tetragonal FePt₃ (space group P4/mmm, #123), W_{Pt} defect (site 2 of 2), 1 of 24 replaced
functional: r2SCAN
DOS within ~0.4 eV of E_F: 0.655 states/eV per atom
spin polarization ratio near the Fermi energy: 3.31 %
net μ_spin per cell: 1.801 μ_B
highest spin magnetic moment among all atomic sites: 3.520 μ_B

Ru5Co3 (space group P3m1), (11-20) surface, 6.6 Å film
functional: PBEsol
work function Φ: 4.57 eV

TaNbW2 (space group Fm-3m), (110) surface, 9.1 Å film
functional: r2SCAN
DOS within ~0.2 eV of E_F: 0.830 states/eV per atom

orthorhombic NbSnTiZn (space group Pmmm, #47), neutral Sn_{Ti} defect, 32-atom host supercell, chemical potentials taken from the elemental phases
functional: HSE06
remark: doubtful: it includes the strain energy of another functional's geometry
E_form: 1.76 eV

YSi2 (space group P6/mmm), Pt substituting for Si, 1 in 16
functional: BEEF-vdW
DOS within ~0.4 eV of E_F: 0.424 states/eV per atom

monoclinic AlB₁₇Nb₉ (space group C2/m, #12), dopants far apart
functional: r²SCAN+D3(BJ)
remark: doubtful: it includes the strain energy of another functional's geometry
energy of the pair relative to the two isolated defects: -0.414 eV

tetragonal Ag₂BaInSe₄(100) surface (space group I4̄2m, #121), film thickness 10.8 Å
functional: PBEsol
surface energy γ: 0.39 J/m2

orthorhombic N₆TaTi₂W₃ (space group Pmm2, #25), neutral V_{N} defect (next to 2 Ti and 4 W), calculated in a cell of 24 atoms
functional: PBEsol
DOS within ~0.4 eV of E_F: 0.285 states/eV per atom

LaOs2B2 (space group Fddd), P substituting for B, 1 in 12
functional: HSE06
DOS within ~0.4 eV of E_F: 0.243 states/eV per atom

trigonal AlCaHSi(112̄0) surface (space group P3m1, #156), film thickness 10.3 Å
functional: PBEsol
surface energy γ: 1.05 J/m2

cubic Al₂NSc₆ (space group Fm3̄m, #225)
functional: N12
DOS within ~0.4 eV of E_F: 0.834 states/eV per atom

monoclinic BaHNSr (space group Cm, #8)
functional: MACE-MPA-0 (machine-learned potential)
mean atomic volume: 22.4 Å^3/atom

HfPdZn4 (space group P4/mmm), (101) surface, 11.5 Å film
functional: r2SCAN
DOS within ~0.2 eV of E_F: 0.501 states/eV per atom

rhombohedral CoRuSi₂Ta₂ (space group R3̄m, #166), neutral Hᵢ defect, calculated in a cell of 24 atoms
functional: HISS
DOS within ~0.4 eV of E_F: 0.457 states/eV per atom

2H-NbSe₂ (space group P6₃/mmc, #194), Ru_{Nb} defect, 1 of 8 replaced
functional: HSE06+D3(BJ)
remark: doubtful: the average over energy may be far from the value at the Fermi level itself, and can even change the other way
DOS within ~0.4 eV of E_F: 0.128 states/eV per atom

PrTlTe2 (space group R-3m)
functional: r2SCAN
DOS within ~0.2 eV of E_F: 1.071 states/eV per atom
Fermi velocity averaged over the Fermi surface: 1.010 10⁵ m/s
spin polarization ratio near the Fermi energy: 93.60 %
highest spin magnetic moment among all atomic sites: 2.016 μ_B

trigonal Ca₂CuNi₃Si₂(112̄0) surface (space group P3m1, #156), film thickness 7.9 Å
functional: HSE06
work function Φ: 3.87 eV

stannite Cu₂HgSiTe₄ (space group I4̄2m, #121), Ag_{Si} defect, 1 of 5 replaced
functional: r2SCAN
substitution energy: 0.79 eV

CdI₂, neutral V_{Cd} defect in a sheet, calculated in a cell of 36 atoms
functional: HSE12
net μ_spin per cell: 2 μ_B

monoclinic Al₃As₄GaIn₂N₂ (space group Cm, #8)
functional: PET-OMAD-S (machine-learned potential)
remark: doubtful: the cell and its end members may not have kept one structure
In₅GaN₂As₄–Al₅GaN₂As₄ mixing energy (Cm endmembers as reference): 38.70 meV atom⁻¹

cubic double perovskite Ba₂BiLuO₆, neutral V_{Ba} defect, calculated in a cell of 30 atoms
functional: DD-r²SCANH
remark: doubtful: the run may have ended in a false, metastable or unconverged electronic or spin state
computed largest gap near E_F: 2.726 eV
computed energy gap between occupied and unoccupied states: 0.000 eV
highest spin magnetic moment among all atomic sites: 0.234 μ_B

orthorhombic S₄SnZr (space group Pmc2₁, #26), two-dimensional crystal, 2-layer slab
functional: HSE06+D3
CBM depth below vacuum: 6.07 eV

trigonal OPb₂V₆ (space group P3̄m1, #164)
functional: LDA
remark: doubtful: it includes the strain energy of another functional's geometry
formation energy: -0.37 eV atom⁻¹

rhombohedral LaSe₅Y₄(112̄0) surface (space group R3̄m, #166), film thickness 4.0 Å
functional: r²SCAN+D3(BJ)
surface energy γ: 1.09 J/m2

Ru2CoAl3 (space group P4/mmm), (101) surface, 13.9 Å film
functional: mTASK
remark: doubtful: the cells may be in different spin or electronic states, so their differences needn't come from the stated change
work function Φ: 3.54 eV

trigonal BaCuO₂ (space group P3₁21, #152), neutral V_{O} defect, 36-atom host supercell, chemical potentials taken from the elemental phases
functional: r2SCAN
E_form: 2.07 eV

monoclinic Ag₂HgSe₃SiTe(010) surface (space group Cm, #8), film thickness 8.3 Å
functional: HSE06
CBM depth below vacuum: 4.12 eV

trigonal Ba₃Fe₂O₉Ru (space group P3̄m1, #164)
functional: HSE06
DOS within ~0.4 eV of E_F: 0.086 states/eV per atom
spin polarization ratio near the Fermi energy: 99.26 %
highest spin magnetic moment among all atomic sites: 3.946 μ_B

CdSn2Te3 (space group I4/mmm)
functional: PBEsol
DOS within ~0.2 eV of E_F: 0.200 states/eV per atom

monoclinic Br₂Ca₃EuP₂ (space group Pm, #6)
functional: MACE-MPA-0 (machine-learned potential)
mean atomic volume: 28.6 Å^3/atom

tetragonal AuFe₂Hf₅ (space group I4/mcm, #140)
functional: r2SCAN
unit cell dimension a: 7.204 Å
lattice parameter c: 11.28 Å

rhombohedral BaF₆V (space group R3̄, #148)
functional: HSE06
net magnetic moment μ: 0.12 μ_B/atom